Bi₂TiAgTe₄ [P2/m, #10], under an applied pressure of 2 GPa by PBEsol (remark: doubtful) => electronic density of states near the Fermi level (within about 0.2 eV) 0.620 states/eV per atom